compound; symmetry; case; theory; result
Zn2PS4; I-42m; -; HSE; electronic density of states near the Fermi level (within about 0.2 eV) 0.415 states/eV per atom
ordered Zr0.5Ti0.5Fe; P4/mmm; -; HSE; electronic density of states near the Fermi level (within about 0.2 eV) 0.160 states/eV per atom
NbRh; P2/m; -; r2SCAN+D3(BJ); electronic density of states near the Fermi level (within about 0.2 eV) 0.946 states/eV per atom
Pt2AgB; P-3m1; -; HSE; "electronic density of states near the Fermi level (within about 0.2 eV) 0.212 states/eV per atom; mean Fermi velocity ⟨vF⟩ 7.798 10⁵ m/s"
In2Al2PSb3; R3m; -1% biaxial strain in the (0001) plane; DFT-LDA; electronic density of states near the Fermi level (within about 0.2 eV) 0.056 states/eV per atom
Rh; I4/mmm; -; SCAN; "electronic density of states near the Fermi level (within about 0.2 eV) 1.345 states/eV per atom; mean Fermi velocity ⟨vF⟩ 5.798 10⁵ m/s"
KRbAuBr3I; Pm; -; DFT-LDA; electronic density of states near the Fermi level (within about 0.2 eV) 0.387 states/eV per atom
Zr6AgIn; Pm-3; -; r2SCAN+SOC; electronic density of states near the Fermi level (within about 0.2 eV) 0.894 states/eV per atom